Task: estimate the HISS result for a Pd-for-Pt substitution (Pd_{Pt}) in Fr2PtH2 (No. 139) (1 in 5).
Answer: theoretical widest gap near the Fermi level 1.885 eV and theoretical gap between filled and empty levels 1.885 eV

Task: estimate the r2SCAN result for a neutral Ni antisite on the Zr site (Ni_{Zr}) in ZrNbNiP (No. 11) (32-atom cell, from the pure elements).
Answer: formation energy 2.86 eV

Task: estimate the PBEsol result for a Pd-for-Pt substitution (Pd_{Pt}) in Pt2NiGa (No. 123) (1 in 16).
Answer: substitution energy 0.06 eV

Q: What does LDA give for a Pb-for-Sn substitution (Pb_{Sn}) (next to 2 Ge and 2 Si) in SnGe4Si (No. 1) (1 in 4)?
A: The density of states within about 0.4 eV of the Fermi level is 0.071 states/eV per atom.

Q: What does PET-OMat-S (machine-learned potential) give for Sc4PN3 (No. 221)?
A: The elastic Debye temperature is 700.8 K.

Q: What does HSEsol give for Cs2Tl3Cl5 (No. 12)?
A: The theoretical band gap is 3.89 eV.

Q: What does PBEsol give for a (100)-oriented MnAu2Ag surface (No. 119) (8.0 Å film) (remark: doubtful)?
A: The density of states within about 0.2 eV of the Fermi level is 0.541 states/eV per atom and the spin polarisation near the Fermi level is -27.09 %.

Task: estimate the PBEsol result for YFe2BSi (I4mm) (remark: doubtful: it relaxed to a cell whose proportions differ from the given one's by over 8%).
Answer: density of states within about 0.4 eV of the Fermi level 0.843 states/eV per atom, spin polarisation near the Fermi level -34.45 % and largest spin moment on one atom 0.726 μB